Simulation summary

HSE06 predicts that Sb on the Se site (Sb_Se) (next to 3 Hg and 1 Zn) in ordered Hg0.5Zn0.5Se [P3m1, no. 156] (1 in every 16 substituted) (remark: doubtful) has a total spin magnetic moment of the cell of 0.014 μB and a largest local magnetic moment (spin contribution) of 0.003 μB. PBE gives a neutral H interstitial in Ge3Si3N8 [P31c] (28-atom cell) (remark: doubtful) a total spin magnetic moment of the cell of 0.203 μB and a largest local magnetic moment (spin contribution) of 0.013 μB. r2SCAN gives vanadium on the Ti site in BST50 [I4mm, no. 107] (1 in every 6 substituted) (remark: doubtful: the cell isn't fully relaxed) a total spin magnetic moment of the cell of 1 μB and a largest local magnetic moment (spin contribution) of 0.886 μB. r2SCAN predicts that Cu on the Zn site (Cu_Zn) in tetragonal zinc fluoride (1 in every 8 substituted) has a total spin magnetic moment of the cell of 1 μB and a largest local magnetic moment (spin contribution) of 0.789 μB. PBE gives a neutral vacancy on the Mn sublattice (V_Mn) in Mn2NiO3 [P-3m1, no. 164] (cell size N_atoms = 48) a total spin magnetic moment of the cell of 5 μB and a largest local magnetic moment (spin contribution) of 3.947 μB. r2SCAN predicts that Sb on the Te site (Sb_Te) in bismuth tellurochloride [P63mc, no. 186] (ε_biaxial = +4.5%, strain plane (0001) in the ordered-cell basis, Sb doping level 25%) (remark: doubtful) has a total spin magnetic moment of the cell of 0.255 μB and a largest local magnetic moment (spin contribution) of 0.065 μB. LAK predicts that a neutral vacancy on the Sn sublattice (V_Sn) (site 2 of 2) in tin carbide [P63mc, no. 186] (cell size N_atoms = 32) (remark: doubtful) has a total spin magnetic moment of the cell of 2 μB. LDA gives a neutral vacancy on the Ga sublattice (V_Ga) (site 1 of 2) in ordered Ga0.5Al0.5N [P3m1, no. 156] (cell size N_atoms = 32) (remark: doubtful: the moment doesn't fit the electron count, so bands are partly filled on this k-mesh) a total spin magnetic moment of the cell of 2.772 μB and a largest local magnetic moment (spin contribution) of 0.677 μB.